Calculated properties

## As (R-3m)
rev-vdW-DF2 results
DOS near EF (about ±0.2 eV): 0.150 states/eV per atom
average Fermi velocity: 6.812 10⁵ m/s

## tetragonal V5Mn4Cu (P4/mmm, No. 123), external pressure of 6 GPa
optB86b-vdW results
DOS near EF (about ±0.2 eV): 0.569 states/eV per atom

## tetragonal CaRu2BPb2 (P4/mmm, No. 123), with the lattice vectors of CaRu2BGe2
MVS results
DOS near EF (about ±0.2 eV): 0.358 states/eV per atom

## RuO2 (P42/mnm), +2.25% shear strain between [100] and [001]
LDA results
DOS near EF (about ±0.2 eV): 0.570 states/eV per atom
strain energy per atom: 1.878 meV per atom
shear stress τ: 2.639 GPa

## monoclinic WPd2Se6 (C2/m, No. 12)
rVV10 results
DOS near EF (about ±0.2 eV): 0.697 states/eV per atom

## rhombohedral YNiAl4Si2 (R-3m, No. 166)
r2SCAN results
DOS near EF (about ±0.2 eV): 0.205 states/eV per atom

## Pt4NiCu5 (P4/mmm), on the lattice of Pt4AuCu5
PBEsol results
DOS near EF (about ±0.2 eV): 1.075 states/eV per atom
spin polarization near the Fermi level: -21.12 %
largest on-site spin moment: 0.339 Bohr magnetons

## tetragonal Ni2SSe (P-4m2, No. 115), with the lattice vectors of Pt2SSe
LAK results
remark: doubtful: the cells may be in different spin or electronic states, so their differences needn't come from the stated change
DOS near EF (about ±0.2 eV): 0.566 states/eV per atom
average Fermi velocity: 3.246 10⁵ m/s

## trigonal NbTiMoS6 (P3m1, No. 156), (0001)-plane biaxial strain: -1%
r2SCAN+D3(BJ) results
remark: doubtful: the average over energy may be far from the value at the Fermi level itself, and can even change the other way
DOS near EF (about ±0.2 eV): 0.410 states/eV per atom

## rhombohedral Sr2AuGa (R3m, No. 160)
r2SCAN results
DOS near EF (about ±0.2 eV): 0.707 states/eV per atom
average Fermi velocity: 3.834 10⁵ m/s

## monoclinic Ca2Pt2In (C2/c, No. 15), (100)-plane biaxial strain: +0.5%
PBEsol results
DOS near EF (about ±0.2 eV): 0.349 states/eV per atom
strain energy per atom: 0.389 meV per atom
half-trace of the in-plane stress tensor (compression negative): 0.554 GPa

## cubic Mo6SnPb (Pm-3, No. 200)
WC results
DOS near EF (about ±0.2 eV): 0.594 states/eV per atom

## tetragonal Fe6Co2PtNi (P4mm, No. 99)
r2SCAN results
DOS near EF (about ±0.2 eV): 0.491 states/eV per atom
spin polarization near the Fermi level: -51.87 %
largest on-site spin moment: 3.292 Bohr magnetons

## monoclinic V2Au (C2/m, No. 12), +1% equibiaxial strain in (100), other strain components zero
HISS results
DOS near EF (about ±0.2 eV): 0.514 states/eV per atom
strain energy per atom: 3.664 meV per atom
half-trace of the in-plane stress tensor (compression negative): 4.047 GPa

## tetragonal Ru3CoAl4 (I4/mmm, No. 139), (110)-plane biaxial strain: +0.5%
revTPSS results
DOS near EF (about ±0.2 eV): 0.649 states/eV per atom

## Hf4MnRh3 (P4/mmm), +1.6% uniaxial strain along [110]
r2SCAN results
DOS near EF (about ±0.2 eV): 0.550 states/eV per atom
strain energy per atom: 2.430 meV per atom
uniaxial stress (tension positive): 2.855 GPa

## trigonal RuCu3Al6 (P3m1, No. 156), shear strain of +3.6% between the [1-100] and [0001] directions
HSE06 results
DOS near EF (about ±0.2 eV): 0.169 states/eV per atom
strain energy per atom: 4.651 meV per atom
shear stress τ: 2.694 GPa

## trigonal Cs2LiVI6 (P-3m1, No. 164), uniaxial [0001] strain of +2%
PBEsol+SOC results
DOS near EF (about ±0.2 eV): 0.696 states/eV per atom
largest on-site spin moment: 1.983 Bohr magnetons
magnitude of the largest atomic orbital magnetic moment: 0.119 Bohr magnetons

## tetragonal BaMgAg2Al (I-4m2, No. 119), uniaxially strained by +1% along [110], zero transverse strain
PBEsol results
DOS near EF (about ±0.2 eV): 0.568 states/eV per atom
strain energy per atom: 0.437 meV per atom
uniaxial stress (tension positive): 0.628 GPa

## cubic Ir7Hg (Fm-3m, No. 225), with the lattice vectors of Ir7In
r2SCAN+rVV10 results
remark: doubtful
DOS near EF (about ±0.2 eV): 0.960 states/eV per atom

## monoclinic Sc4AsTeSeS (P2/m, No. 10)
BEEF-vdW results
remark: doubtful
DOS near EF (about ±0.2 eV): 0.519 states/eV per atom

## trigonal Fe2Ga2Se5 (P-3m1, No. 164), with the lattice vectors of Fe2Ga2S5
BEEF-vdW results
DOS near EF (about ±0.2 eV): 0.753 states/eV per atom
spin polarization near the Fermi level: -51.08 %
largest on-site spin moment: 2.765 Bohr magnetons

## tetragonal Ir3Pt2Al5 (P4/mmm, No. 123), (001)-plane biaxial strain: -1%
r2SCAN results
DOS near EF (about ±0.2 eV): 0.233 states/eV per atom
strain energy per atom: 2.389 meV per atom
half-trace of the in-plane stress tensor (compression negative): -2.720 GPa

## tetragonal AgAl6Sn (P4/mmm, No. 123)
r2SCAN results
remark: doubtful
DOS near EF (about ±0.2 eV): 0.395 states/eV per atom

## monoclinic La3B2C2N2 (C2/m, No. 12)
rMS-RPBEl results
DOS near EF (about ±0.2 eV): 0.223 states/eV per atom

## hexagonal Ti4SnSiC2 (P-6m2, No. 187), uniaxial [11-20] strain of +1%
LDA results
DOS near EF (about ±0.2 eV): 0.416 states/eV per atom

## hexagonal Ta6FeP2 (P-62m, No. 189), shear strain of +1.12% between the [1-100] and [11-20] directions
r2SCAN+SOC results
DOS near EF (about ±0.2 eV): 0.645 states/eV per atom
strain energy per atom: 0.626 meV per atom
shear stress τ: 1.163 GPa

## NbMo6 (R-3m), +2.4% biaxial strain in the (0001) plane
PBEsol results
DOS near EF (about ±0.2 eV): 0.543 states/eV per atom
strain energy per atom: 21.08 meV per atom
half-trace of the in-plane stress tensor (compression negative): 9.194 GPa

## Mn5ZnGa4 (P4/mmm)
PBEsol results
DOS near EF (about ±0.2 eV): 0.536 states/eV per atom
spin polarization near the Fermi level: -32.76 %
largest on-site spin moment: 2.566 Bohr magnetons

## rhombohedral ZrNb2MoSi4 (R-3m, No. 166)
r2SCAN results
DOS near EF (about ±0.2 eV): 0.648 states/eV per atom

## rhombohedral InGaAs2 (R-3m, No. 166)
r2SCAN-L results
DOS near EF (about ±0.2 eV): 0.566 states/eV per atom
average Fermi velocity: 7.230 10⁵ m/s

## SrLi4P2 (Cmmm)
vdW-DF3-opt1 results
DOS near EF (about ±0.2 eV): 0.112 states/eV per atom